Ti3Cu3O in Fd-3m, Cd substituting for Ti, 1 in 12 | DFT-PBEsol | substitution energy: 1.57 eV
CdHgS2 in R3m, Al substituting for Hg, 1 in 7 | optB88-vdW | substitution energy: -1.67 eV
ilmenite-type ZnSiO$_{3}$ in No. 148, cobalt on the zinc site (Co$_\text{Zn}$), site fraction 1/8 | hybrid DFT (HSE06) | substitution energy: -0.14 eV
Cd6S5Se in P-4m2, Hg substituting for Cd (site 1 of 3), 1 in 12 | DFT (r2SCAN) | substitution energy: 1.22 eV
ScSbSeTe2, As substituting for Se in a sheet, 1 in 4 | DFT-PBEsol | substitution energy: 1.58 eV
Ba2SrCa in Cm, Hf substituting for Ca, 1 in 9 | hybrid DFT (HSE06) (remark: doubtful: a missing or small moment may come from starting with too little spin, or none) | substitution energy: 3.07 eV
RuRh2Al3 in P4/mmm, In substituting for Al (8-fold site), 1 in 12 | AM05 (remark: doubtful: it includes the strain energy of another functional's geometry) | substitution energy: 1.93 eV
YTl$_{2}$InBr$_{6}$ in No. 146, cadmium on the indium site (Cd$_\text{In}$), site fraction 1/4 | r2SCAN+rVV10 (remark: doubtful: it relaxed to a cell whose proportions differ from the given one's by over 8%) | substitution energy: 0.88 eV
Ba$_{2}$AuInO$_{4}$ in No. 123, aluminum on the indium site (Al$_\text{In}$), site fraction 1/4 | DFT-PBEsol | substitution energy: -3.84 eV
L21 MnCo$_{2}$Si, palladium on the cobalt site (Pd$_\text{Co}$), site fraction 1/16 | DFT (LDA) (remark: doubtful: it includes the strain energy of another functional's geometry) | substitution energy: 1.02 eV
Ni$_{3}$Al$_{2}$ in No. 43, platinum on the nickel site (Pt$_\text{Ni}$) (site 1 of 2), site fraction 1/18 | hybrid DFT (HSE06) (remark: doubtful: it includes the strain energy of another functional's geometry) | substitution energy: -0.82 eV
HfIrCu4 in F-43m, Ta substituting for Hf, 1 in 4 | DFT-PBEsol | substitution energy: 0.68 eV
H$_{2}$I$_{3}$ in No. 43, tellurium on the iodine site (Te$_\text{I}$) (site 1 of 2), site fraction 1/18 | rVV10 (remark: doubtful) | substitution energy: -0.51 eV
HfWSi$_{2}$C$_{4}$ in No. 156, indium on the silicon site (In$_\text{Si}$) (site 1 of 2), site fraction 1/8 | r2SCAN+SOC | substitution energy: 2.57 eV
B-Nb2O5 in C2/c, Lu substituting for Nb, 1 in 8 | DFT-PBEsol | substitution energy: 3.07 eV
rhombohedral perovskite LaCuO$_{3}$, sulfur on the oxygen site (S$_\text{O}$), site fraction 1/24 | SevenNet-0 (machine-learned potential) | substitution energy: 2.55 eV
LaCuSe$_{2}$ in No. 14, chlorine on the selenium site (Cl$_\text{Se}$) (3-fold site), site fraction 1/16 | hybrid DFT (HSE06) (remark: doubtful: it includes the strain energy of another functional's geometry) | substitution energy: 0.73 eV
MgZn5S5Se in P3m1, Bi substituting for Se, 1 in 4 | DFT-PBEsol | substitution energy: 2.94 eV
Cu3Au-type Pt$_{3}$Sn, germanium on the tin site (Ge$_\text{Sn}$), site fraction 1/8 | hybrid DFT (HSE06) (remark: doubtful: it includes the strain energy of another functional's geometry) | substitution energy: 0.82 eV
Hf$_{2}$ZrSnSe$_{8}$ in No. 10, phosphorus on the selenium site (P$_\text{Se}$) (site 2 of 4), site fraction 1/16 | r2SCAN+D3(BJ) (remark: doubtful: it includes the strain energy of another functional's geometry) | substitution energy: 2.24 eV
Ca$_{2}$SnO$_{4}$ in No. 55, cadmium on the tin site (Cd$_\text{Sn}$), site fraction 1/4 | PET-OMat-S (machine-learned potential) | substitution energy: 4.86 eV
MgScInS$_{4}$ in No. 74, oxygen on the sulfur site (O$_\text{S}$) (next to 1 In, 1 Mg and 2 Sc), site fraction 1/16 | hybrid DFT (HSE06) (remark: doubtful: it includes the strain energy of another functional's geometry) | substitution energy: -1.17 eV
LaRhAl5 in P4/mmm, Zn substituting for Al (3-fold site), 1 in 20 | PET-MAD-S 1.6 (machine-learned potential) | substitution energy: 0.43 eV
enargite (Cu$_{3}$AsS$_{4}$), tellurium on the copper site (Te$_\text{Cu}$) (site 2 of 2), site fraction 1/12 | DFT (r2SCAN) (remark: doubtful: it includes the strain energy of another functional's geometry) | substitution energy: 3.02 eV
ScTlTe2 in R-3m, As substituting for Te, 1 in 14 | r2SCAN+SOC (remark: doubtful: it includes the strain energy of another functional's geometry) | substitution energy: 0.91 eV
MgIn$_{2}$SnAs$_{4}$ in No. 121, gallium on the magnesium site (Ga$_\text{Mg}$), site fraction 1/4 | hybrid DFT (HSE06) (remark: doubtful: it includes the strain energy of another functional's geometry) | substitution energy: 1.29 eV
rhombohedral perovskite KNbO$_{3}$, zinc on the niobium site (Zn$_\text{Nb}$), site fraction 1/7 | MACE-MPA-0+D3(BJ) (machine-learned potential) | substitution energy: 9.13 eV
LiVSe2 in R3m, Sn substituting for V, 1 in 7 | DFT (LDA) (remark: doubtful: it includes the strain energy of another functional's geometry) | substitution energy: 5.16 eV
Sc$_{2}$FeRh$_{5}$B$_{2}$ in No. 127, tantalum on the scandium site (Ta$_\text{Sc}$), site fraction 1/8 | PET-OMat-S (machine-learned potential) | substitution energy: 1.32 eV
rhombohedral Cs$_{4}$PbBr$_{6}$, gold on the lead site (Au$_\text{Pb}$), site fraction 1/4 | DFT (r2SCAN) | substitution energy: 3.15 eV
Mg$_{3}$Zn$_{4}$O$_{7}$ in No. 44, calcium on the magnesium site (Ca$_\text{Mg}$) (site 2 of 2), site fraction 1/6 | DFT (r2SCAN) (remark: doubtful) | substitution energy: -0.02 eV
Hf3V2Se9Te in P3m1, Nb substituting for V (next to 6 Se), 1 in 6 | rVV10 | substitution energy: -0.61 eV